DFT results

Q: What does rev-vdW-DF2//r2SCAN+rVV10 give for the reaction [C5H7O2]* + MoCl5 → Cl* + [C5H7O2]MoCl4* at a full inhibitor layer of acetylacetone (enol) (bound by Hacac → C5H7O2* + ½ H2; 3.3 per nm²) on clean Mo(110) (1.54 nm² cell) (remark: not checked against measurements)?
A: The reaction energy (from the separated reactants to the adsorbed products) is -1.19 eV.

Task: estimate the r2SCAN+rVV10//rev-vdW-DF2 result for the surface reaction NH₃_ads + I_ads → NH₂_ads + HI_ads on Al-terminated Al₃Ti(110) (remark: not checked against measurements).
Answer: reaction energy (each species adsorbed separately) 1.15 eV

Q: What does RPBE//rev-vdW-DF2 give for RhF₆* + Zn* -> RhF₅* + ZnF* on Rh (111) (remark: this method puts whole depositions too far uphill)?
A: The reaction energy (each species adsorbed separately) is -1.59 eV.

Task: estimate the r2SCAN+rVV10//rev-vdW-DF2 result for the step in which adsorbed MoBr₄ and adsorbed SiI₃ react to give adsorbed MoBr₃ and adsorbed SiBrI₃ on Si-terminated tetragonal MoSi₂(112) (remark: this method puts whole depositions too far uphill).
Answer: reaction energy (each species adsorbed separately) -0.33 eV

Q: What does r2SCAN+rVV10 give for the reaction Si-H + H2 → Si-H + H2 of one molecule with one Si-H bond in hydrogenated amorphous silicon carbide (SiC:H) with 42% H (modelled as Si40C44H60) (at one 1.5 Å bond picked for a low product, with the attacked Si bonded to 1 H and 3 C, and the leaving H to 1 Si) (remark: this method missed its lab check on reaction energies; the glass is a bond-switching model; an exchange, so it measures only a rearrangement of the glass)?
A: The reaction energy (from the free gas and the empty glass, with the by-product removed to the gas, negative if favourable) is 0.00 eV.

Task: estimate the RPBE//rev-vdW-DF2 result for the reaction Ru(cymene)(chd)* → Ru(chd)* + cymene* on Ru(0001) (chd: 1,3-cyclohexadiene, cymene: p-cymene) (remark: this method puts whole depositions too far uphill).
Answer: reaction energy (each species adsorbed separately) -2.27 eV

Task: estimate the rev-vdW-DF2//r2SCAN+rVV10 result for the reaction [C2H3O2]* + Ru(EtCp)2 → EtCp* + [C2H3O2]Ru(EtCp) (Ru(EtCp)2 = bis(ethylcyclopentadienyl)ruthenium) at a full inhibitor layer of acetic acid (bound by AcOH + OH* → C2H3O2* + H2O; 0.7 per nm²) on methylated amorphous SiO2 (a model of SiOCH), with 2.8 Si-CH3 and 1.4 OH per nm² (1.45 nm² cell) (remark: not checked against measurements; one patch of a glass that a learned potential made; the slab may have a lower form).
Answer: reaction energy (from the separated reactants to the separated products) 2.64 eV

Task: estimate the RPBE//rev-vdW-DF2 result for the reaction CH3CCH* + O* → CH2CCH* + OH* on W(110) (remark: not checked against measurements).
Answer: reaction energy (each species adsorbed separately) 1.48 eV